With DFT (PBE), we obtain for Ti2NiFeO6 [R3, No. 146] (+2% biaxial strain in the (0001) plane) an ε_zz (z normal to the (0001) plane) of -1.859 %.
With PBE+D3(BJ), we obtain for β-H2CdO2 (-2.4% biaxial strain in the (0001) plane) an ε_zz (z normal to the (0001) plane) of 2.057 %.